Calculated properties

Within r²SCAN, monoclinic N6RuTi3Zr2 (C2/m) is found to have an a of 5.346 Å, a lattice constant b of 9.243 Å, a c lattice constant of 5.382 Å and a conventional unit cell angle β of 109.1 deg. Sr2OTe (P4/nmm) was studied in r²SCAN, where its a equals 4.783 Å and its c lattice constant equals 9.528 Å. Within r2SCAN+D3(BJ), P_{Se} (site 3 of 4) in trigonal S2Se2SnTi (P3m1) (1 out of 16) is found to have an a of 3.610 Å, a c lattice constant of 24.16 Å, an average bond length at the dopant site (3 nearest neighbors) of 2.570 Å and a volume change per atom of -0.519 %. Ge substituting for Al (site 1 of 3) in Pd4NiAl5 (P4/mmm) (1 in 20) was studied in r²SCAN, where its a equals 3.008 Å, its c lattice constant equals 15.22 Å, its average bond length at the dopant site (8 nearest neighbors) equals 2.658 Å and its volume change per atom equals 0.348 %. Within r²SCAN, tetragonal IrRuSi2Y (I-4m2) is found to have an a of 4.116 Å and a c lattice constant of 9.712 Å. Within r²SCAN, Ta substituting for Ti in TiNb2Ga2 (P4/mbm) (1 in 6) is found to have an a of 6.869 Å, a c lattice constant of 3.517 Å, an average bond length at the dopant site (4 nearest neighbors) of 2.740 Å and a volume change per atom of 0.036 %. orthorhombic Ca2Ga2O5 (Ima2) was studied in HSE, where its a equals 14.58 Å, its lattice constant b equals 5.577 Å and its c lattice constant equals 5.361 Å. Ge substituting for Sn (site 1 of 3) in Ba2CuZn3Sn4 (C222) (1 in 12) was studied in r²SCAN, where its a equals 6.659 Å, its lattice constant b equals 6.667 Å, its c lattice constant equals 11.15 Å, its average bond length at the dopant site (4 nearest neighbors) equals 2.701 Å and its volume change per atom equals -1.163 %.